{"compound": "indium zinc oxide (amorphous, 2 In per 1 Zn)", "system": "O atom (bonded to 4 In; 3.13 Å from the defect) at an O vacancy holding one H (charge +1; as H on metal; the missing O was bonded to 3 In; nearest metals In at 1.7 Å, In at 2.0 Å, In at 3.3 Å, Zn at 3.5 Å and In at 3.6 Å)", "method": "r2SCAN meta-GGA", "remark": "such values missed their lab check; a learned potential made the glass; includes a lasting rearrangement of the glass", "¹⁷O quadrupolar coupling constant C_Q [MHz]": 2.28, "quadrupole asymmetry parameter η": 0.82}